MS-PBEl predicts that Ba2Sr2HfTiS8 (Amm2) (remark: doubtful: it includes the strain energy of another functional's geometry) has an energy of mixing ΔE_mix (reference states: BaSrTiS4 and BaSrHfS4, both in space group I4mm) of 0.221 meV atom⁻¹.